| Formula | Space group | System | Theory | Remark | Result |
|---|---|---|---|---|---|
| α-quartz GeO$_2$ | P3$_1$21, #152 | ($\mathrm{V_{O}}$–$\mathrm{H_{i}}$) defect complex, charge 0, spin 1/2, about C1 symmetry, nucleus: O with 1 H at 0.98 Å and 2 Ge at 1.80 to 2.17 Å, 3.75 Å from the atom with the most spin | DD-PBE0 on HSE06 geometries | this charge is never the stable one | isotropic ¹⁷O HFCC -38.7 MHz; electron–nuclear dipolar coupling constant T for ¹⁷O (A∥ = A$_{iso}$ + 2T) -2.57 MHz; oxygen-17 quadrupole coupling constant (QCC) 8.32 MHz; N↑ − N↓ in the atom's Voronoi cell 0.018 electrons |
| low quartz (SiO$_2$) | - | ($\mathrm{F_{O}}$–$\mathrm{V_{Si}}$) defect complex, charge -2, spin 1/2, about C1 symmetry, nucleus: O with 2 Si at 1.61 to 1.65 Å, 2.64 Å from the atom with the most spin | r²SCAN on HSE06 geometries | HSE06, which gave the structure, may spread the hole too far; in a test radical the isotropic part was over 25% off the all-electron value | isotropic ¹⁷O HFCC -16.1 MHz; electron–nuclear dipolar coupling constant T for ¹⁷O (A∥ = A$_{iso}$ + 2T) -2.78 MHz |
| B1 MgO | - | $\mathrm{O_{i}}$ defect, charge -1, spin 1/2, about D3d symmetry, nucleus: O with 6 Mg at 2.00 to 2.25 Å, 2.47 Å from the atom with the most spin, mean of 6 alike | DD-PBE0 on HSE06 geometries | this charge is never the stable one | isotropic ¹⁷O HFCC -7.53 MHz; electron–nuclear dipolar coupling constant T for ¹⁷O (A∥ = A$_{iso}$ + 2T) -2.30 MHz; oxygen-17 quadrupole coupling constant (QCC) 1.79 MHz; N↑ − N↓ in the atom's Voronoi cell 0.012 electrons |
| anatase TiO$_2$ | - | $\mathrm{N_{O}}$ defect, charge +2, spin 1/2, about Cs symmetry, nucleus: O with 1 N at 1.37 Å and 2 Ti at 1.96 to 2.09 Å, 1.37 Å from the atom with the most spin | HSE06 hybrid DFT | this charge is never the stable one | isotropic ¹⁷O HFCC -30.4 MHz; electron–nuclear dipolar coupling constant T for ¹⁷O (A∥ = A$_{iso}$ + 2T) -47.7 MHz; oxygen-17 quadrupole coupling constant (QCC) -10.0 MHz; EFG asymmetry parameter η 0.13; N↑ − N↓ in the atom's Voronoi cell 0.260 electrons; integrated s spin density inside the atomic PAW sphere 0.005 electrons |
| bixbyite In$_2$O$_3$ | - | ($\mathrm{F_{i}}$–$\mathrm{F_{i}}$) defect complex, charge -1, spin 1/2, about C1 symmetry, nucleus: O with 4 In at 2.13 to 2.20 Å, 2.67 Å from the atom with the most spin | r²SCAN on HSE06 geometries | in a test radical the isotropic part was over 25% off the all-electron value | isotropic ¹⁷O HFCC -10.5 MHz; electron–nuclear dipolar coupling constant T for ¹⁷O (A∥ = A$_{iso}$ + 2T) -11.7 MHz |
| ferroelectric orthorhombic HfO$_2$ | - | ($\mathrm{V_{Hf}}$–$\mathrm{V_{O}}$) defect complex, charge -3, spin 1/2, on the O site with 3 Hf at a mean 2.10 Å, about C1 symmetry, nucleus: O with 4 Hf at 2.11 to 2.30 Å, 2.22 Å from the atom with the most spin | HSE06 hybrid DFT | the electron may be partly the host's own | isotropic ¹⁷O HFCC -22.1 MHz; electron–nuclear dipolar coupling constant T for ¹⁷O (A∥ = A$_{iso}$ + 2T) -5.46 MHz; oxygen-17 quadrupole coupling constant (QCC) -1.18 MHz; EFG asymmetry parameter η 0.84; N↑ − N↓ in the atom's Voronoi cell 0.086 electrons; integrated s spin density inside the atomic PAW sphere 0.002 electrons |
| α-Al$_2$O$_3$ | - | ($\mathrm{Si_{Al}}$–$\mathrm{V_{Al}}$) defect complex, charge +1, spin 3/2, about C3 symmetry, nucleus: O with 4 Al at 1.85 to 2.03 Å, 2.74 Å from the atom with the most spin, mean of 3 alike | r²SCAN on HSE06 geometries | the ground state is unsure; in a test radical the isotropic part was over 25% off the all-electron value | isotropic ¹⁷O HFCC -1.21 MHz; electron–nuclear dipolar coupling constant T for ¹⁷O (A∥ = A$_{iso}$ + 2T) -1.51 MHz |
| β-Ga2O3 | C2/m | F on O's site next to N on O's site, charge +1, spin 1/2, on the O site with 3 Ga at a mean 1.91 Å and the O site with 3 Ga at a mean 1.87 Å, about C1 symmetry, nucleus: O with 3 Ga at 1.84 to 1.97 Å, 2.69 Å from the atom with the most spin | r²SCAN on HSE06 geometries | in a test radical the isotropic part was over 25% off the all-electron value | isotropic ¹⁷O HFCC -22.7 MHz; electron–nuclear dipolar coupling constant T for ¹⁷O (A∥ = A$_{iso}$ + 2T) -10.5 MHz |
| indium gallium zinc oxide (InGaZnO$_4$) | P2/m, #10 | $\mathrm{Fe_{Ga}}$ defect, Ga and Zn ordered in rows, charge +1, spin 2, about Cs symmetry, nucleus: O with 1 Fe at 1.83 Å and 2 Zn at 2.00 Å, 1.83 Å from the atom with the most spin | r²SCAN on HSE06 geometries | in a test radical the isotropic part was over 25% off the all-electron value | isotropic ¹⁷O HFCC -15.8 MHz; electron–nuclear dipolar coupling constant T for ¹⁷O (A∥ = A$_{iso}$ + 2T) 1.15 MHz |
| beta-Si$_3$N$_4$ | P6$_3$/m, #176 | ($\mathrm{O_{N}}$–$\mathrm{V_{N}}$) defect complex, charge -1, spin 1/2, on the N site with 3 Si at a mean 1.73 Å and the N site with 3 Si at a mean 1.74 Å, about Cs symmetry, nucleus: O with 2 Si at 1.64 to 1.65 Å, part of the defect, 2.77 Å from the atom with the most spin | HSE06 hybrid DFT | - | isotropic ¹⁷O HFCC -23.2 MHz; electron–nuclear dipolar coupling constant T for ¹⁷O (A∥ = A$_{iso}$ + 2T) -2.05 MHz; oxygen-17 quadrupole coupling constant (QCC) -5.42 MHz; EFG asymmetry parameter η 0.42; N↑ − N↓ in the atom's Voronoi cell 0.028 electrons; integrated s spin density inside the atomic PAW sphere 0.002 electrons |
| wurtzite ZnO | - | $\mathrm{Cu_{Zn}}$ defect, charge +1, spin 1, about C1 symmetry, nucleus: O with 1 Cu at 1.88 Å and 3 Zn at 2.00 to 2.05 Å, 1.88 Å from the atom with the most spin | HSE06 hybrid DFT | - | isotropic ¹⁷O HFCC -17.4 MHz; electron–nuclear dipolar coupling constant T for ¹⁷O (A∥ = A$_{iso}$ + 2T) -14.1 MHz; oxygen-17 quadrupole coupling constant (QCC) -3.40 MHz; EFG asymmetry parameter η 0.17; N↑ − N↓ in the atom's Voronoi cell 0.207 electrons; integrated s spin density inside the atomic PAW sphere 0.006 electrons |
| rutile SnO2 | P42/mnm | N on O's site next to interstitial H, charge +1, spin 1/2, about Cs symmetry, nucleus: O with 1 H at 0.98 Å and 3 Sn at 2.16 to 2.24 Å, 2.72 Å from the atom with the most spin | HSE06 hybrid DFT | a lower, rearranged state exists | isotropic ¹⁷O HFCC 5.37 MHz; electron–nuclear dipolar coupling constant T for ¹⁷O (A∥ = A$_{iso}$ + 2T) -0.38 MHz; oxygen-17 quadrupole coupling constant (QCC) -4.77 MHz; EFG asymmetry parameter η 0.29; N↑ − N↓ in the atom's Voronoi cell -0.004 electrons; integrated s spin density inside the atomic PAW sphere -0.001 electrons |
| hafnium zirconium oxide (HfZrO$_4$) | Pc, #7 | $\mathrm{Ga_{Hf}}$ defect, polar orthorhombic phase, Hf and Zr in alternate (001) planes, charge -2, spin 1/2, about C1 symmetry, nucleus: O with 2 Zr at 2.06 to 2.16 Å and 1 Hf at 2.09 Å, 2.67 Å from the atom with the most spin | HSE06 hybrid DFT | this charge is never the stable one | isotropic ¹⁷O HFCC -36.3 MHz; electron–nuclear dipolar coupling constant T for ¹⁷O (A∥ = A$_{iso}$ + 2T) -3.53 MHz; N↑ − N↓ in the atom's Voronoi cell 0.045 electrons; integrated s spin density inside the atomic PAW sphere 0.004 electrons; p-orbital spin population in the atom's PAW sphere 0.015 electrons |
| Si2N2O | Cmc21 | C on N's site, charge 0, spin 1/2, about C1 symmetry, nucleus: O with 2 Si at 1.62 to 1.63 Å, 2.82 Å from the atom with the most spin | r²SCAN on HSE06 geometries | in a test radical the isotropic part was over 25% off the all-electron value | isotropic ¹⁷O HFCC -6.58 MHz; electron–nuclear dipolar coupling constant T for ¹⁷O (A∥ = A$_{iso}$ + 2T) -3.83 MHz |
| zircon-type HfSiO$_4$ | - | ($\mathrm{N_{O}}$–$\mathrm{V_{O}}$) defect complex, charge +2, spin 1/2, about Cs symmetry, nucleus: O with 1 Si at 1.63 Å and 2 Hf at 2.13 to 2.28 Å, 2.9 Å from the atom with the most spin, mean of 2 alike | HSE06 hybrid DFT | - | isotropic ¹⁷O HFCC -1.59 MHz; electron–nuclear dipolar coupling constant T for ¹⁷O (A∥ = A$_{iso}$ + 2T) -2.08 MHz; oxygen-17 quadrupole coupling constant (QCC) -3.14 MHz; EFG asymmetry parameter η 0.76; N↑ − N↓ in the atom's Voronoi cell 0.010 electrons; p-orbital spin population in the atom's PAW sphere 0.009 electrons |
| monoclinic ZrO$_2$ | P2$_1$/c, #14 | $\mathrm{N_{O}}$ defect, charge +2, spin 1/2, on the O site with 3 Zr at a mean 2.09 Å, about C1 symmetry, nucleus: O with 4 Zr at 2.14 to 2.29 Å, 2.62 Å from the atom with the most spin | HSE06 hybrid DFT | - | isotropic ¹⁷O HFCC -3.21 MHz; electron–nuclear dipolar coupling constant T for ¹⁷O (A∥ = A$_{iso}$ + 2T) -2.07 MHz; oxygen-17 quadrupole coupling constant (QCC) -0.90 MHz; EFG asymmetry parameter η 0.30; N↑ − N↓ in the atom's Voronoi cell 0.011 electrons; p-orbital spin population in the atom's PAW sphere 0.009 electrons |